Calculated properties

When a C_O-Cl_O pair in beta-gallium sesquioxide (C2/m) (charge 0, spin 1/2, on the O site with 3 Ga at a mean 1.91 Å and the O site with 4 Ga at a mean 2.01 Å, about Cs symmetry, nucleus: O with 3 Ga at 1.83 to 1.96 Å, 2.85 Å from the atom with the most spin, mean of 2 alike) is calculated with HSE (remark: this charge is never the stable one), the net p spin on the atom (in its PAW sphere) is 0.019 electrons.
When a F_O-N_O pair in sapphire (aluminum(III) oxide) (charge +1, spin 1/2, about C1 symmetry, nucleus: O with 4 Al at 1.87 to 1.97 Å, 2.65 Å from the atom with the most spin) is calculated with HSE, the net p spin on the atom (in its PAW sphere) is 0.016 electrons.